DFT results

HSE06 predicts that Be2SeTe [I-42d] (+1.5% biaxial strain in the (100) plane) has a calculated minimum direct band gap of 3.045 eV.
HSE06 gives Zn4HgTe5 [I-4m2] (sheared by +2.4% between the [100] and [001] axes) a calculated minimum direct band gap of 1.506 eV, an elastic strain energy of 1.604 meV atom⁻¹ and a shear component of the stress tensor of 0.710 GPa.
GW (G0W0 from HSE06) gives SICl [P1] (cell parameters taken from SeICl) a calculated minimum direct band gap of 3.512 eV.
B1WC predicts that Al2RuTi [F-43m] has a calculated minimum direct band gap of 1.183 eV.